Simulation summary

free-standing (110) film of 7 cation layers cut from zinc blende (F-43m) ZnO, indexed on a 4.5 × 4.5 × 4.5 Å cell, bare by PBEsol on r²SCAN+rVV10 geometries (remark: not checked against measurements) -> surface energy (mean of both faces) 1.04 J/m², energy relative to the bulk wurtzite (P63mc) phase 284.2 meV per cation, energy of the crystal that it was cut from relative to the bulk wurtzite (P63mc) phase 13.9 meV per cation, magnitude of the difference between its faces' vacuum levels 0.00 eV
La,Ce-codoped polar orthorhombic (Pca2_1) ZrO₂ with La on 6.25% and Ce on 3.12% of the cation sites and compensating vacancies on 1.56% of the O sites, stress-free, one quasi-random Zr29La2CeO63 cell by r²SCAN+rVV10 -> mean static permittivity (at fixed strain) 27.2, static permittivity along the long axis a (at fixed strain) 22.8, static permittivity along b (at fixed strain) 28.1, static permittivity along the polar axis c (at fixed strain) 30.8
β-silicon nitride, oxygen interstitial defect next to an oxygen dopant on a nitrogen site, charge -1, Cs symmetry, atom: the defect's O with the shorter distance to its nearest Si, with 2 Si as neighbours by DFT (r2SCAN) (remark: the structure may be metastable in r2SCAN) -> on-site force constant (stiffest axis, with all other atoms held) 39.5 eV/Å², on-site force constant (middle axis, with all other atoms held) 11.6 eV/Å², on-site force constant (softest axis, with all other atoms held) 5.78 eV/Å²
the gas-phase dissociation LaO(OH)⁺ → La(OH) + O⁺ by ωB97M-V//ωB97X-D3(BJ) (remark: not checked against measurements) -> dissociation energy at 0 K 12.87 eV
8-formula-unit anatase TiO₂ cell containing 2 Lu_Ti and 1 oxygen vacancy (V_O), lowest arrangement found, stress-free, space group P1, the ideal anatase cell's axes a ≤ b by DFT (LDA) (remark: the same calculation in r2SCAN+rVV10 missed its lab check; the anatase cell is probably only metastable; the anatase cell is partly reconstructed) -> soft-mode frequency along a 532 cm-1, soft-mode frequency along b 125 cm-1, soft-mode frequency along c 275 cm-1, soft-mode share of the ionic permittivity along a 0.15, soft-mode share of the ionic permittivity along b 0.15, soft-mode share of the ionic permittivity along c 0.07
H at an O vacancy site in amorphous Ga Zn oxide with Ga and Zn in the atomic ratio 1:5, mean over sites by HISS + transition-state theory with r²SCAN prefactors (remark: a learned potential made the glass; not checked against measurements) -> log10 of the lowest-barrier hop's rate per second (charge +1, H moves among the metals, at 100 °C) -7.6, log10 of the lowest-barrier hop's rate per second (charge +1, H moves among the metals, at 250 °C) -1.5, log10 of the lowest-barrier hop's rate per second (charge +1, H moves among the metals, at 400 °C) 1.8
first transition state (TS1) for breaking the Si-N bond of the Si3N4 model cluster Si(OH)₃-NHSiH₃ with HCl in water, 3 further explicit waters, etchant at 1 mol/L, its parts already together, associative path; at this point: Si-Cl forms by ωB97M-V/SMD//B3LYP-D4 -> Si-N Wiberg bond order (bond to the leaving group) 0.55, intrinsic atomic orbital charge on the central Si 1.85 e, intrinsic atomic orbital charge on the leaving N -0.95 e, Si-Cl Wiberg bond order (forming bond) 0.24
Ni₂GeP (space group Pbcm), r2SCAN structure, axes c < b < a by HSE06 + Boltzmann transport with a constant mean free path (remark: not checked against measurements) -> transverse orbital magnetoresistance Δρ/ρ (averaged over three axes, with field times mean free path at 100 T nm) 4.2 %, transverse orbital magnetoresistance Δρ/ρ (averaged over three axes, with field times mean free path at 1000 T nm) 77 %, longitudinal orbital magnetoresistance Δρ/ρ (averaged over three axes, with field times mean free path at 100 T nm) 2.2 %, longitudinal orbital magnetoresistance Δρ/ρ (averaged over three axes, with field times mean free path at 1000 T nm) 27 %
LaNiSi₂ (space group Cmcm), r2SCAN structure, axes c < a < b by hybrid DFT (HSE06) -> product ρλ of resistivity and mean free path (constant mean free path, along a) 14.9 ×10⁻¹⁶ Ω m², product ρλ of resistivity and mean free path (constant mean free path, along b) 21.7 ×10⁻¹⁶ Ω m², product ρλ of resistivity and mean free path (constant mean free path, along c) 12.0 ×10⁻¹⁶ Ω m², product ρλ of resistivity and mean free path (constant mean free path, from the conductivity's mean over directions) 15.3 ×10⁻¹⁶ Ω m²
Al-doped Σ19(331)[1-10] symmetric tilt GB of fcc Cu, one solute atom per 1.11 nm² by DFT (PBEsol) (remark: the same calculation in r2SCAN missed its lab check) -> segregation energy from a substitutional site in bulk Cu (negative if bound) (most stable site) -0.14 eV
the gas-phase reaction BMe2(NC4H8) → BMe2 + NC4H8, NC4H8: pyrrolidino by ωB97M(2)//PBE0-D3(BJ) (remark: not checked against measurements) -> bond dissociation enthalpy at 298 K 525.4 kJ/mol
F⁻-mediated hydrolysis of the Si–O linkage in the SiO₂ model compound Si(OH)₂F-OSiH₃ under aqueous conditions, 3 further explicit waters, etchant at 1 mol/L, associative path by ωB97M-V/SMD//B3LYP-D4 (remark: this method missed its lab check; in ωB97M-V/SMD it lies below a neighboring minimum, so is no barrier from that side; the vibrations don't confirm a saddle) -> Gibbs energy of the second transition state relative to the separated reactants (H transfer, 25 °C) 34.3 kJ/mol